Calculated properties

When a sheet of Bi2SSb2SeTe4 is calculated with HSE, the calculated band gap is 1.3 eV.
We ran GGA-PBE on the (11-20) facet of BrKO3 (#160) (d_slab = 6.0 Å) and found that its ionization energy is 6.8 eV.
We ran DFT-LDA on the point defect P_Si (site 3 of 3) in CSi3 (#44) (substitution level 1/24) and found that its DOS within ~0.4 eV of EF is 0.165 states/eV per atom.
We ran GGA-PBEsol on In substituting for Sn in SnSi3C2Ge2 (P3m1) (1 in 4) and found that its DOS within ~0.4 eV of EF is 0.132 states/eV per atom.
When Fe (I4/mmm) (under -1% of biaxial strain in the (001) plane) is calculated with GGA-PBE, the DOS within ~0.4 eV of EF is 1.216 states/eV per atom and the maximum atom-resolved spin moment is 1.585 μ_B. When unstrained Fe (γ (fcc), Fm-3m) is measured, the ordered moment is 0.7 μB (for Fe, approximate, metastable γ-Fe at low temperature).
We ran r²SCAN on the point defect Cu_Mg (site 2 of 2) in CdMg3O4 (#115) (substitution level 1/12) and found that its M_tot per cell is 1 μ_B and its maximum atom-resolved spin moment is 0.663 μ_B.
When the (010) facet of NbW (#65) (d_slab = 20.5 Å) is calculated with r²SCAN (remark: doubtful: it includes the strain energy of another functional's geometry), the specific surface energy is 2.8 J m⁻².
We ran GGA-PBEsol on As substituting for S (4-fold site) in a sheet of HfS3 (16.7% As) and found that its cell parameter a is 3.506 Å, its b-axis lattice constant is 5.156 Å, its distance between the outermost atomic planes is 6.042 Å, its average distance from the dopant site to its 4 nearest neighbors is 2.736 Å and its relative variation of the area per atom is 0.680 %.